{"compound": "Cd4N2BrI", "space_group": "No. 166", "method": "r2SCAN+SOC", "formation energy [eV/atom]": 0.0}
{"compound": "In3AlP2Sb2", "space_group": "P3m1", "method": "r2SCAN+SOC", "formation energy [eV/atom]": -0.3}
{"compound": "ZrHf3CN3", "space_group": "No. 38", "method": "TM", "formation energy [eV/atom]": -1.7}
{"compound": "PtAl4Si", "space_group": "No. 123", "method": "PBEsol", "formation energy [eV/atom]": -0.5}
{"compound": "RbRhTe2", "space_group": "No. 164", "method": "r2SCAN", "formation energy [eV/atom]": -0.7}
{"compound": "Sn4S5Se3", "space_group": "Pm", "method": "HSE06+D3(BJ)", "formation energy [eV/atom]": -0.6}
{"compound": "Sn2TiS3Se3", "space_group": "No. 156", "method": "SCAN", "remark": "doubtful: it includes the strain energy of another functional's geometry", "formation energy [eV/atom]": -0.7}
{"compound": "orthorhombic SrCuO2", "method": "BEEF-vdW", "formation energy [eV/atom]": -1.7}
{"compound": "Pb2AsI", "space_group": "No. 160", "method": "PBEsol", "formation energy [eV/atom]": -0.3}
{"compound": "Hf2VS3Se3", "space_group": "No. 146", "method": "TPSS", "remark": "doubtful: it includes the strain energy of another functional's geometry", "formation energy [eV/atom]": -1.2}
{"compound": "MgCu3B", "space_group": "No. 194", "method": "HSE06", "remark": "doubtful: it includes the strain energy of another functional's geometry", "formation energy [eV/atom]": 0.1}
{"compound": "PdAg2I6", "space_group": "No. 162", "method": "r2SCAN", "formation energy [eV/atom]": -0.3}
{"compound": "TiAuIn", "space_group": "No. 216", "method": "PBEsol", "formation energy [eV/atom]": -0.3}
{"compound": "YGaF6", "space_group": "R-3", "method": "LDA", "formation energy [eV/atom]": -3.6}
{"compound": "AgH3NBr", "space_group": "No. 11", "method": "r2SCAN", "formation energy [eV/atom]": -0.5}
{"compound": "CsK2OI", "space_group": "No. 123", "method": "PBEsol", "formation energy [eV/atom]": -1.3}
{"compound": "Cr3Fe3Ir2N2", "space_group": "No. 69", "method": "rev-vdW-DF2", "remark": "doubtful: it includes the strain energy of another functional's geometry", "formation energy [eV/atom]": -0.2}
{"compound": "Li4BaBi2", "space_group": "R-3m", "method": "PET-OMAD-S (machine-learned potential)", "formation energy [eV/atom]": -0.7}
{"compound": "Ge4SSe2Te", "space_group": "No. 65", "method": "LDA", "formation energy [eV/atom]": -0.3}
{"compound": "FeBe3", "space_group": "No. 123", "method": "PBEsol", "remark": "not the ground state", "formation energy [eV/atom]": -0.2}
{"compound": "yttrium(III) selenide", "space_group": "No. 166", "method": "optPBE-vdW", "formation energy [eV/atom]": -1.9}
{"compound": "CdPb3S4", "space_group": "No. 221", "method": "PBEsol", "formation energy [eV/atom]": -0.5}
{"compound": "Nb3Ir", "space_group": "No. 223", "method": "LDA", "formation energy [eV/atom]": -0.4}
{"compound": "La3In2", "space_group": "No. 71", "method": "rMS-RPBEl", "remark": "doubtful: it includes the strain energy of another functional's geometry", "formation energy [eV/atom]": -0.5}
{"compound": "Na2MgZnAs2", "space_group": "No. 115", "method": "r2SCAN", "formation energy [eV/atom]": -0.5}
{"compound": "Rb2K2BeP2", "space_group": "R-3m", "method": "HSE06", "formation energy [eV/atom]": -0.4}
{"compound": "nickel monoaluminide", "space_group": "No. 198", "lab value": "NiAl (B2, Pm-3m): formation enthalpy -120 kJ/mol", "method": "HSE06", "formation energy [eV/atom]": -0.7}
{"compound": "Cd4S3Te", "space_group": "No. 160", "method": "PET-OMAD-S (machine-learned potential)", "formation energy [eV/atom]": -0.5}
{"compound": "MgScCuSn", "space_group": "No. 216", "method": "r2SCAN", "formation energy [eV/atom]": -0.3}
{"compound": "RbZnLuBr6", "space_group": "No. 149", "method": "PBEsol+D3(BJ)", "formation energy [eV/atom]": -1.7}
{"compound": "Ba2SrZrAl2O9", "space_group": "P-3m1", "method": "PBEsol", "formation energy [eV/atom]": -2.9}
{"compound": "BiSb3O8", "space_group": "C2", "method": "MACE-MPA-0 (machine-learned potential)", "formation energy [eV/atom]": -1.6}